Tersoff (force field) run on Ge3Si5 in R3m, -1.6% uniaxial strain along [0001] (remark: without LO-TO splitting) finished: maximum zone-center phonon frequency (no LO-TO splitting) = 519 1/cm
HLE16 run on MgCdSi₂Sb₂P₂ in #5 (remark: doubtful) finished: harmonic mean of the directional hole effective masses = 0.308 m0
DFT-HSE06 run on Co₆ZnGaPb₄ in #191 (remark: doubtful: the cell isn't fully relaxed) finished: E_form = 0.1 eV atom⁻¹
r2SCAN+D3(BJ)-ATM run on Li₅AgH₄At₂ in #21 finished: harmonic mean of the directional hole effective masses = 0.464 m0